DFT results

HSE06 run on sapphire (Al₂O₃), lithium dopant on an aluminum site (Li(Al)), charge -1, spin 1/2, about C1 symmetry, nucleus: Al with 6 O at 1.86 to 2.01 Å, 2.01 Å from the atom with the most spin (remark: the isotropic part lacks core polarization) finished: smallest-magnitude principal component of A(²⁷Al) = -9.23 MHz, ²⁷Al principal hyperfine constant A_ii (middle in magnitude) = -11.9 MHz, ²⁷Al principal hyperfine constant A_ii (largest in magnitude) = -12.1 MHz
HSE06 run on wurtzite AlN (P63mc), Tc on Al's site, charge +2, spin 1, about C3v symmetry, nucleus: Al with 4 N at 1.86 to 1.96 Å, 3.18 Å from the atom with the most spin, mean of 6 alike (remark: the isotropic part lacks core polarization) finished: smallest-magnitude principal component of A(²⁷Al) = 7.06 MHz, ²⁷Al principal hyperfine constant A_ii (middle in magnitude) = 7.28 MHz, ²⁷Al principal hyperfine constant A_ii (largest in magnitude) = 10.9 MHz